DFT results

compound	space group	system	method	remark	result
SrH4N2	Fddd, no. 70	Sr-site Rb, 1 out of 4	LAK	doubtful	net magnetic moment of the simulation cell (spin only) 1 μ_B
strontium tin oxide (SrSnO2)	Pmmn, no. 59	-	r2SCAN	-	hole conductivity effective mass (directional harmonic mean) 1.623 m_e
Ge8SSe2Te5	Pm, no. 6	neutral antisite Se on the Te sublattice (site 5 of 5), 32-atom cell, chemical potentials of the pure elements	r2SCAN	-	formation energy -0.2 eV
CuAsSe2	Pnma, no. 62	nanosheet, 1 monolayer	r2SCAN+D3(BJ)	-	ionization energy 4.5 eV
Cs2RhF4Cl2	I4/mmm, no. 139	neutral Cl interstitial, cell size N_atoms = 36	MS1	-	calculated maximum gap around the Fermi energy 1.320 eV; calculated energy gap between occupied and unoccupied states 0.000 eV
intermetallic LaMnAl3	Pm-3m, no. 221	-	PET-OMat-S (machine-learned potential)	-	volume per atom 20 Å3/atom
La3Co	Pnma	(001) surface, 6.5 Å film	r2SCAN+rVV10	-	work function Φ 2.6 eV
ordered YAs0.2Sb0.8	I4/mmm, no. 139	(001) face, film 15.1 angstroms in thickness	PBEsol	-	surface formation energy 0.6 J/m^2
molybdenum cobalt nickel silicide (MoCoNi2Si5)	I-4m2, no. 119	(100) face, film 5.6 angstroms in thickness	PBEsol	-	surface formation energy 1.9 J/m^2
ordered InSe0.75S0.25	-	neutral Se vacancy (site 3 of 6) in a sheet, 32-atom cell, chemical potentials of the pure elements	PBEsol+D3	doubtful: it includes the strain energy of another functional's geometry	formation energy 2.2 eV
intermetallic Au6CuSn12	R-3, no. 148	(10-11) face, film 7.7 angstroms in thickness	TM	-	near-Fermi-level density of states (DOS, window half-width ≈ 0.2 eV) 0.413 states/eV per atom
TiVSi4	C2/m	(001) surface, 21.2 Å film	LDA	doubtful: it includes the strain energy of another functional's geometry	surface formation energy 1.7 J/m^2
iron silicide (Fe5Si3)	Im-3m, no. 229	Fe-site Mn (next to 8 Fe), 20% Mn doping	PBEsol	-	lattice constant a 5.487 Å; average distance from the dopant site to its 8 nearest neighbors 2.376 Å; relative change in mean atomic volume 0.244 %
SnGe11	C222	neutral Ge vacancy (site 2 of 5), 24-atom cell, Sn-rich	r2SCAN	-	formation energy 2.7 eV
BeAg2SiSe4	I-4, no. 82	-	PBEsol	-	hole conductivity effective mass (directional harmonic mean) 0.336 m_e; arithmetic mean of the Voigt and Reuss shear moduli 20.05 GPa; Young's modulus (Voigt–Reuss–Hill average) 54.60 GPa; second-order elastic constant C11 91.03 GPa; second-order elastic constant C12 58.50 GPa; second-order elastic constant C13 55.68 GPa
intermetallic ThIrBi	F-43m, no. 216	(110) face, film 4.8 angstroms in thickness	HISS	-	calculated lowest direct bandgap 0.820 eV